At the PET-OMAD-S (machine-learned potential) level, PdIn2 in Fm-3m, No. 225 shows a volume of 21.4 Å³ per atom.

According to HSE06, Zr2Ta2CoIrSi4 in C222, No. 21 (remark: doubtful) has a volume of 16.3 Å³ per atom.

At the optB86b-vdW level, In2Mg in C2/m (remark: doubtful: it includes the strain energy of another functional's geometry) shows a formation energy of -0.05 eV per atom.

At the HSE06 level, Zr6CB5 in P4/mmm, No. 123 (at the lattice parameters of Zr6CN5) shows a theoretical band gap of 0.00 eV.

At the PBEsol level, ThOsH6 in R-3m, No. 166 shows a lowest optical phonon at the zone centre (negative if imaginary) of 70.98 cm⁻¹, a mean electronic relative permittivity of 9.783, a long-wavelength refractive index (mean over directions) of 3.128 and a birefringence (extraordinary less ordinary index) of 0.038.

According to r2SCAN, Li2AlGaI8 in C2, No. 5 (uniaxial strain ∥ [001]: +1.5%) has a lowest optical phonon at the zone centre (negative if imaginary) of 23.36 cm⁻¹, a mean electronic relative permittivity of 3.314 and a long-wavelength refractive index (mean over directions) of 1.821.

According to PBEsol, ordered In0.5Al0.5Se in Pnma, No. 62 has a formation energy of -0.57 eV per atom.

According to PET-OMat-S (machine-learned potential), Y3AuAl3Si2 in P-62m has a shear modulus (Hill average) of 46.42 GPa, a Young's modulus (Hill average) of 119.0 GPa, an elastic constant C11 of 134.6 GPa, an elastic constant C12 of 72.58 GPa, an elastic constant C13 of 60.49 GPa and an elastic constant C33 of 164.8 GPa.